Simulation summary

LDA gives ZrTiN2 in C2/m a calculated band gap of 0.00 eV.
LDA gives BaZrO3 in P21/m (cell parameters taken from BaTiO3) an electron effective mass of 0.57 electron masses.
HSE06 predicts that Pb3Sn3S4Se2 in P3m1 (remark: doubtful: the cells may differ in a second way, such as a distortion that only some of them made, so their differences needn't come from the stated change) has a volume of 26.7 Å³ per atom.
r2SCAN gives Cs2TlBr3 in Immm a lowest optical phonon at the zone centre (negative if imaginary) of -28.14 cm⁻¹.
PBEsol predicts that tetragonal CaTiO3 in I4/mcm (+1.6% uniaxial strain along [100]) (remark: doubtful) has a hole mass (harmonic mean over directions) of 1.953 m_e.
r2SCAN predicts that Ga7P5Sb2 in R3m has a density of 4.665 g/cm³, a mean distance to the nearest neighbour of 2.393 Å, a lattice constant a of 3.990 Å, a lattice constant c of 68.66 Å and a mean distance from the Ga site to its 4 nearest neighbours of 2.449 Å.
HSE06 predicts that NiMoSb2 in P63/mmc has a bulk modulus of 146 GPa.
PET-OMAD-S+D3(BJ) (machine-learned potential) predicts that RbAuCl4 in P21/c (remark: without LO-TO splitting) has a highest zone-center phonon of 362 cm⁻¹.
LDA gives LiIr2AuO6 in R3 a calculated band gap of 0.00 eV.
GFN1-xTB (tight binding) predicts that Ag4CuCl5 in R3m (+0.8% biaxial strain in the (0001) plane) has a hole mass (harmonic mean over directions) of 6.998 m_e.
mTASK gives LiMgIr4Sn4 in Pmm2 (+1.5% (001) biaxial strain, out-of-plane dimension fixed) a calculated band gap of 0.00 eV.
r2SCAN predicts that ordered Hg0.4Zn0.6S0.4Te0.6 in R3m (under uniaxial strain of +3% in the [1-100] direction) has an energy relative to the unstrained cell of 3.628 meV/atom and a uniaxial stress, positive in tension of 1.448 GPa.
PET-OMat-S (machine-learned potential) gives InB6N4As3 in Imm2 a formation energy of 0.09 eV per atom.
OFR2 gives Ge3Bi2Se6 in R3m (pressure: 2 GPa) a density of states within about 0.4 eV of the Fermi level of 0.201 states/eV per atom.
r2SCAN gives AlB4P4Sb in Imm2 a formation energy of -0.18 eV per atom.
SCAN+rVV10 predicts that MgV2O4 in R3m (remark: not the ground state; doubtful: it includes the strain energy of another functional's geometry) has a formation energy of -2.82 eV per atom.